Compound, Space group, Case, Functional, Remark, Result
a shorted capacitor of polar (Pca21) Hf0.5Zr0.5O2 (001) between Mo(110) electrodes, -, "8 cation planes thick, ordered alloy, bcc Mo strained to fit the film, single domain, polarization counted from cubic fluorite, with In in place of all the outermost cations and 1/2 O removed for each outermost cation at its top interface, polarized toward the top interface", LDA on r²SCAN+rVV10 geometries, not checked against measurements; an interface reacted, "through-thickness electric field in the film (positive along P, negative against it) 3.2 MV/cm"
α-quartz GeO2, P3121, Be on Ge's site, DD-RSH-CAM, the carriers may be the host's own; a charge may not be stable, most positive thermodynamically stable charge state 4 e